Calculated properties

Compound & Space group & System & Functional & Remark & Result \\
\hline
2H-WS2 (P63/mmc) with Cl on 1% of the S sites (3.7×10²⁰ cm⁻³) & - & bulk layered crystal, periodic array of neutral dopants, at the undoped r2SCAN+rVV10 lattice, site symmetry m, no spin-orbit coupling & r2SCAN on r2SCAN+rVV10 geometries & not checked against measurements; another form is close in energy, and other methods may prefer it & relative conduction band velocity at EF assuming one electron per dopant (doped over undoped, with the dopant-array band-folding correction) 0.94; fraction of spectral weight remaining in the unfolded conduction band at the one-electron-per-dopant filling level 81 %; fraction of conduction-band weight on chlorine at the level one electron per dopant would fill to 1.8 %; fraction of the conduction band on the replaced host atom prior to doping, at the filling level for one electron per dopant 0.3 % \\
β-Si₃N₄(0001) with NH₂ and NH coverages of 6.0 and 6.0 nm⁻² & - & band of the C-O stretch of CO bonded to Ru (the lower in wavenumber of 2 such; one mode per cell) at the reacting site after the step Ru(chd)(CO)3 → Ru(chd)(CO)2* + CO (chd = 1,3-cyclohexadiene), 1.5 nm² cell & r2SCAN+rVV10 & not checked against measurements; the product may have lower forms & IIR per cell (E ⊥ surface) 0.4 km/mol \\
one F atom on free-standing monolayer h-BN with a 21.8° tilt boundary of pentagons and heptagons, with N-N bonds & - & the relaxed defect's two sides differ, and one is called the upper & transition-state theory on RPBE-D3(0) on r2SCAN+rVV10 geometries & not checked against measurements; bonds of the sheet break open; the atom probably desorbs more easily than it passes; rough, by a factor of ten or more; no tunnelling & decadic log of the permeation rate constant (s⁻¹) from the landing site, approach from above, 25 °C -55.5; decadic log of the permeation rate constant (s⁻¹) from the landing site, approach from above, 400 °C -17.6 \\
interstitial Ca in a-SiCN:H with 21 at.% H & - & charge 0, mean over cells & r2SCAN+rVV10 on r2SCAN geometries & not checked against measurements; the glass is a bond-switching model; the guest binds to a flaw of the glass in some cells; may be too low, as a lower state was found & migration barrier over 10 Å from the lowest-energy site 3.17 eV \\
α-cristobalite SiO2(101) with 4.9 single silanols per nm² & - & gain peak (mostly the O-H stretch of hydrogen-bonded OH bonded to Ta) in the infrared difference spectrum (after less before, reacting groups only, field normal to the surface, 20 cm-1 line width) of the step Ta-O-H* + HfCl4 → Ta-O-HfCl3* + HCl (earlier: TaCl5 binds at O-H and loses Cl as HCl, then H2O replaces the grafted group's Cl with OH, releasing HCl (four times)), 1.6 nm² cell & r2SCAN+rVV10 & not checked against measurements; the product may have lower forms & IR intensity gain per cell, expressed as a single line of equal peak height 100 km/mol \\
non-crystalline Zr₂Al₂O₇ & - & one H2 molecule & transition-state theory on rev-vdW-DF2 on r2SCAN+rVV10 geometries & not checked against measurements; a learned potential made the glass; for the intact gas, which may also react with the glass; uncertain by an order of magnitude or more; a real film may be far more permeable; in some cells one of the path's saddles is unconfirmed, so the barrier may be too low, or a lower path may be missing, or the gas reacts beyond the saddle, or the gas only turns or shifts at the saddle & log10 of the permeability coefficient in mol/(m·s·Pa) at infinite dilution and 25 °C, median over 5 simulation cells -55.9; log10 of the permeability coefficient in mol/(m·s·Pa) at infinite dilution and 200 °C, median over 5 simulation cells -40.3; log10 of the permeability coefficient in mol/(m·s·Pa) at infinite dilution and 400 °C, median over 5 simulation cells -32.4 \\
the intermediate in the aqueous oxidation of the Ge-Si bond of GeH2(OH)-SiH3 (a cluster model of SiGe) by H2O2 with F⁻ & - & 3 further explicit waters, etchant at 1 mol/L, its parts already together, multistep oxidation; at this point: with the bond whole & ωB97M-V/SMD//B3LYP-D4 & - & Wiberg bond index of the Ge–Si bond to the leaving group 0.86; central Ge atomic charge (IAO) 0.52 e; IAO atomic charge on the departing Si atom 0.63 e \\
gaseous SiCl(OSiH3) & - & name: chloro(siloxo)silicon & binary-encounter-Bethe (BEB) theory on G0W0 levels//ωB97X-D3(BJ) & not checked against measurements & Maxwellian-averaged ionization rate coefficient at an electron temperature of 2 eV 2.8e-16 m³/s; Maxwellian-averaged ionization rate coefficient at an electron temperature of 3 eV 2.5e-15 m³/s; Maxwellian-averaged ionization rate coefficient at an electron temperature of 5 eV 1.7e-14 m³/s; Maxwellian-averaged ionization rate coefficient at an electron temperature of 10 eV 8.9e-14 m³/s \\
Mg substituting for Co at the coincidence interface of Si-terminated CoSi2(111) with β-Si3N4(0001) & - & one solute atom per 0.49 nm², matched at 4:1 surface cells, rotated by 0°, Si3N4 strained by -1.2% and -1.2% & r²SCAN & this method missed its lab check; an idealized interface, with no sites tried inside the Si3N4; depends on the coverage, as the cell is narrow; the fracture surfaces are metastable; includes a transfer of charge that parted faces wouldn't have & Rice-Wang embrittlement energy per solute atom, signed negative for embrittlers and positive for cohesion enhancers, solute ending up on the Si₃N₄ fracture surface -1.17 eV; segregation-induced change in W_sep per unit area (solute staying on the Si₃N₄ fracture surface) -0.38 J m-2 \\
pristine tetragonal SrTiO₃(001) with TiO₂ termination & - & etch step CHF3(g) → CHF2 (on 1 O and 1 Ti) + F (on 1 Ti) (CHF3 breaking its C-F bond), 1.21 nm² cell & RPBE//r2SCAN+rVV10 & not checked against measurements & adsorption energy of the reactant in the initial state, negative when bound 0.10 eV; energy of the product relative to the separated reactants -1.41 eV \\
Si₂Ge≡Ge• centre near the SiO₂/relaxed Si₀.₅Ge₀.₅(001) interface & - & 0.9 Å into the Si0.5Ge0.5 from interface 1, total charge 0, reaction: Ge-H → H in one of that atom's back bonds & r2SCAN + transition-state theory with a kT/h prefactor & one path at one site in one model; the products have a lower arrangement; the same calculation in HSE06 missed its lab check & base-10 logarithm of the reverse rate constant (s⁻¹) including zero-point energy at 125 °C 10.6; base-10 logarithm of the reverse rate constant (s⁻¹) including zero-point energy at 400 °C 11.8 \\
amorphous oxide of In and Zn in the atomic ratio 1:3 & - & Zn atom (bonded to 4 O; 3.91 Å from the defect) at interstitial H (charge +1; as a hydroxyl; nearest metals Zn at 2.3 Å, Zn at 2.4 Å, In at 2.7 Å, Zn at 2.9 Å and Zn at 3.2 Å) & r²SCAN & not checked against measurements; a learned potential made the glass; includes a lasting rearrangement of the glass; without the cell's charged background, about 0.2 eV higher per unit of positive charge; with the core hole its sign may differ & initial-state zinc 1s core-electron binding energy minus its mean value in the film without defects 0.04 eV; Zn 1s binding energy shift in the initial-state approximation, relative to the same atom without the defect 0.12 eV \\
amorphous Ga-Zn oxide (Ga:Zn = 1:2) & - & O atom (bonded to 1 Ga and 3 Zn at 1.85 to 2.13 Å), defect-free, quenched sample 5 & r2SCAN with semicore states & such values missed their lab check; a learned potential made the glass; the sign means little, as η is near 1 & ¹⁷O quadrupolar coupling constant C_Q 2.74 MHz \\
clean GaN(101̄0) surface & - & reaction C3H8(g) → CH(CH3)2* + H* (dissociative adsorption; CH(CH3)2 goes to the Ga atom and H to the N atom) at two top atoms that face each other across a trough (bare Ga and bare N), 1.32 nm² cell & transition-state theory on RPBE//r2SCAN+rVV10 & r2SCAN+rVV10 missed its lab check on barriers & log10 of the reaction rate per free site in s⁻¹ from the gas at 1 Torr and 700 °C -4.6; log10 of the reaction rate per free site in s⁻¹ from the gas at 1 Torr and 900 °C -3.4; log10 of the reaction rate per free site in s⁻¹ from the gas at 1 Torr and 1100 °C -2.6 \\
reaction MoO₂I₂* + Al* → MoO₂I* + AlI* on the Mo(111) surface & - & - & harmonic transition-state theory on r2SCAN+rVV10//rev-vdW-DF2 & the same calculation in rev-vdW-DF2 missed its lab check on barriers; a pose with a barely broken bond is lower; the barrier may be far too high, as the path may not begin at the reactant's lowest pose & log10 of the reverse rate constant in s⁻¹ at 300 °C, per site at unit coverages 8.0 \\
P-doped silica glass (PSG, atomic P/Si = 1/8, Si₃₂P₄O₇₄ supercell) & - & reaction P=O + HCl → P(Cl)-OH of one molecule with one P=O bond, at one 1.45 Å bond picked as typical, with the attacked P bonded to O at 1.45, O at 1.55, O at 1.55 and O at 1.59 Å, and the double bond's O to 1 P & r2SCAN+rVV10 & not checked against measurements; the glass is a bond-switching model & relative energy ΔE of the reactant complex (free gas + empty glass = 0) -0.35 eV \\
α-quartz GeO₂ & P3₁21 & Pd atom occupying a Ge lattice site (PdGe) & DD-RSH-CAM & a further charge may be stable; the carriers may be the host's own; a charge may not be stable & maximum stable charge state 4 e \\
ordered Hf₀.₅Zr₀.₅O₂ & Pc & C-Sc pair (CO–ScHf), polar orthorhombic phase, Hf and Zr in alternate (001) planes, charge +2, spin 1/2, on the O site with 1 Hf and 2 Zr at a mean 2.11 Å, about C1 symmetry, nucleus: Zr with 6 O at 2.02 to 2.35 Å and 1 C at 2.22 Å, 2.22 Å from the atom with the most spin & PBEsol on HSE06 geometries & the isotropic part lacks core polarization & Zr-91 spin-dipolar hyperfine constant A_dip (A∥ = A_iso + 2A_dip) -11.4 MHz \\
the reaction Si2Cl6* → 2 SiCl3* on Si-terminated CoSi2(111) precovered with 3.6 CO per nm² & - & 1.12 nm² cell & optB88-vdW//rev-vdW-DF2 & the same calculation in rev-vdW-DF2 missed its lab check on clean surfaces' barriers; only an estimate, as no saddle converged; the clean surface's value is doubtful & ΔEa,app (covered − clean), with gas-phase reference states -0.80 eV \\
wurtzite GaN co-doped with Zn (8.33% of cation sites) and Sn (8.33% of cation sites) & - & stress-free, one quasi-random Ga40Zn4Sn4N48 cell & HSE06 on r2SCAN+rVV10 geometries & this method missed its lab check & calculated VBM–CBM gap (counting any defect levels) 2.3 eV \\
wurtzite-type GaN with chromium substituted on 16.7% of the cation sites & - & stress-free, one quasi-random Ga40Cr8N48 cell, lowest unconstrained path found for polarization reversal in 48 formula units & PBEsol & not checked against measurements & polarization reversal barrier 109.2 meV per formula unit \\
β-Ga2O3 & C2/m & Li on Ga's site next to a vacancy of O, charge -1, spin 1/2, on the O site with 3 Ga at a mean 1.91 Å and the Ga site with 6 O at a mean 2.00 Å, about C1 symmetry, nucleus: O with 3 Ga at 1.84 to 1.94 Å, 1.86 Å from the atom with the most spin & HSE06 & this charge is never the stable one & smallest-magnitude principal value of the ¹⁷O hyperfine tensor -45.2 MHz; oxygen-17 hyperfine interaction tensor eigenvalue with the middle absolute value -45.9 MHz; oxygen-17 hyperfine interaction tensor eigenvalue farthest from zero -80.8 MHz; core contribution to the ¹⁷O Fermi contact term 8.73 MHz \\
zinc-blende InP & - & Cu atom occupying an In lattice site (CuIn) & DD-RSH-CAM & a charge may not be stable; a further charge may be stable; this method missed its lab check & lowest stable charge state -2 e \\
SiC(CH₃)(NCH₃)₂ adsorbate on a Ni/Si-terminated NiSi(010) slab (bulk axes b < a < c) & - & - & optB88-vdW//rev-vdW-DF2 & the same calculation in rev-vdW-DF2 missed its lab check; the surface itself rearranges; a pose that displaces a surface atom is lower & formation energy (gas-phase reference states: CH₄, NH₃, SiH₄, H₂) 2.81 eV \\
amorphous In-Ga-Zn-O (In:Ga:Zn = 4:1:1) & - & O atom (bonded to 3 In; 2.83 Å from the defect) at an O vacancy holding one H (charge -1; as H on metal; the missing O was bonded to 4 In; nearest metals In at 1.9 Å, In at 1.9 Å, In at 2.2 Å, In at 2.7 Å and In at 3.9 Å) & LAK on r2SCAN geometries & such values missed their lab check; a learned potential made the glass; it may ionize in a larger cell; metals trap two of the electrons, and in HSE06 such forms are almost never as stable as charge +1 & ¹⁷O quadrupolar coupling constant C_Q 4.76 MHz \\
otherwise H-terminated 4H-SiC(112̄0) & - & reaction CH3* + H* → CH2* + H2(g) (elimination from an adsorbed fragment; the group's H leaves with the other site's H) at two bonded surface atoms (Si-CH3 and C-H), 1.07 nm² cell & RPBE//r2SCAN+rVV10 & not checked against measurements; the path's product lies well above the lowest & reverse energy barrier from the product state before desorption 0.47 eV \\
slab of Si(110) whose top-layer atoms are each capped with one H & - & etch step (*Si)(*SiH)2Si• + CHF3(g) → (*Si)(*SiH)2SiF + CHF2(g) (the dangling bond taking F from CHF3), 1.25 nm² cell & r2SCAN+rVV10 & its k-points omit Γ, so the gap may be too wide & E_HOMO (slab, before reaction, vs. vacuum) -5.07 eV; E_LUMO (slab, before reaction, vs. vacuum) -3.87 eV; vacuum-referenced energy of the slab's highest occupied state after reaction and desorption of any volatile product -5.45 eV \\
titanium silicate model compound Si(OH)₃-OTi(OH)₃ undergoing H₃PO₄-facilitated Si–O hydrolysis in water & - & 3 further explicit waters, etchant at 1 mol/L, associative path & ωB97M-V/C-PCM//B3LYP-D4 & this method missed its lab check; includes the metal's uptake of water; the metal may hold too few waters; forms with a further bridge, which can be much lower, were left out & ΔG(separated reactants → reactant complex) at 25 °C -28.8 kJ mol⁻¹; first transition-state Gibbs energy referenced to infinitely separated reactants (silicon–oxygen bond formation and 2 hydrogen transfers, 25 °C) 39.5 kJ mol⁻¹; free energy ΔG of the reaction intermediate referenced to infinitely separated reactants (adduct, 25 °C) 32.8 kJ mol⁻¹; Gibbs energy at 25 °C of the second transition state, where the silicon–oxygen bond breaks, referenced to infinitely separated reactants 48.9 kJ mol⁻¹; relative Gibbs energy of the post-reaction complex (25 °C, separated reactants as zero) 4.7 kJ mol⁻¹ \\
monoclinic (P21/c) HfO2 with Al on 12.5% of the cation sites and W on 6.25% of the cation sites & - & stress-free, one quasi-random Hf26Al4W2O64 cell & r2SCAN+rVV10 & - & ECN of Al 5.0; mean bond distance of Al to its bonded neighbours 1.907 Å; ECN of Hf 6.5; mean bond distance of Hf to its bonded neighbours 2.112 Å; ECN of W 5.6; mean bond distance of W to its bonded neighbours 1.930 Å \\
zinc-blende ZnS & F-43m & vacancy of Zn next to interstitial H, charge -1, C3v symmetry, local vibrational mode: the 3rd highest of 3, mostly of atoms other than the defect's H, 2-fold degenerate, in a phonon gap & r²SCAN & its lab check passed, but had no case like this & Δω_harm (H→D at the defect) -6.7 cm-1; harmonic frequency ratio r = ω(H)/ω(D) for deuterium substitution of the defect's hydrogen 1.027 \\
amorphous oxide of In and Ga in the atomic ratio 3:1 & - & O atom (bonded to 3 In; to 4 In without the defect; 2.73 Å from the defect) at an O vacancy with one H 3.2 Å away (charge -1; as H on metal; the missing O was bonded to 4 In; the metals nearest to the vacant site are In at 1.8 Å, In at 1.8 Å, In at 2.4 Å, In at 3.8 Å and In at 3.8 Å) & LAK on r2SCAN geometries & such values missed their lab check; a learned potential made the glass; metals trap two of the electrons, and in HSE06 such forms are almost never as stable as charge +1 & ¹⁷O quadrupolar coupling constant C_Q 4.60 MHz \\
the reaction SiHCl3* → SiHCl2* + Cl* on Si-terminated TaSi2(10-12) precovered with 6.5 I per nm² & - & 1.53 nm² cell & r2SCAN+rVV10//rev-vdW-DF2 & the same calculation in rev-vdW-DF2 missed its lab check on clean surfaces' barriers; the surface itself rearranges; the layer rearranges into a higher form than its reference, and a lower one may exist; the search may have missed a lower arrangement of the layer; it binds differently on the clean surface & ΔEa,app (covered − clean), with gas-phase reference states 2.64 eV \\